## the seventh transition state in the aqueous cleavage of the Si-N bond of SiF2-NH in the ring SiF2NH(SiH2NH)2 (a cluster model of silicon nitride) by water (helped by H3PO4), 3 further explicit waters, etchant at 1 mol/L, associative path; at this point: Si-N breaks
ωB97M-V/SMD//B3LYP-D4 results
Si-N WBO (bond to leaving group): 0.23
q_IAO(central Si): 1.95 e
IAO charge on the leaving N: -0.98 e

## TS1 for Si–N bond cleavage in Si(NH2)3–NH2 (silicon nitride cluster model) by OH⁻ in water, no further explicit waters, etchant at 1 mol/L, associative path; at this point: Si-O forms
ωB97M-V/SMD//B3LYP-D4 results
Si-N WBO (bond to leaving group): 0.76
q_IAO(central Si): 1.71 e
IAO charge on the leaving N: -1.06 e
Wiberg bond index (WBI) for the incipient Si–O bond: 0.18

## transition state of the second step of aqueous silicon–nitrogen bond cleavage by HF in the silicon nitride model compound SiF3–NHSiF3, 3 further explicit waters, etchant at 1 mol/L, associative path; at this point: Si-O forms
ωB97M-V/SMD//B3LYP-D4 results
Si-N WBO (bond to leaving group): 0.69
q_IAO(central Si): 2.00 e
IAO charge on the leaving N: -1.22 e
Wiberg bond index (WBI) for the incipient Si–O bond: 0.08

## first TS in the aqueous-phase, NH3-promoted hydrolysis of the Si-N bond of silicon nitride modeled as the cluster Si(NHSiH3)(NH2)2-NHSiH3, 3 further explicit waters, etchant at 1 mol/L, associative path; at this point: Si-O forms and H transfer
ωB97M-V/SMD//B3LYP-D4 results
Si-N WBO (bond to leaving group): 0.75
q_IAO(central Si): 1.69 e
IAO charge on the leaving N: -1.17 e
Wiberg bond index (WBI) for the incipient Si–O bond: 0.29